First-principles data

Se_Si near the SiO2/Si(001) interface, 3.7 Å deep in Si, measured from interface 1 by hybrid DFT (HSE06) (remark: one site in one model; this method missed its lab check) → Fermi energy relative to the Si VBM at which charge states +2 and +1 are equally stable 0.34 eV, Fermi energy relative to the Si VBM at which charge states +1 and 0 are equally stable 0.94 eV